BeF6Sn2 (C2/c)
functional: r2SCAN+rVV10
electron effective mass: 1.20 mₑ

Fe2V (I4/mmm)
functional: r2SCAN
V 3d projected DOS at the Fermi level (states/eV per V atom): 0.39
Fe 3d projected DOS at the Fermi level (states/eV per Fe atom): 0.29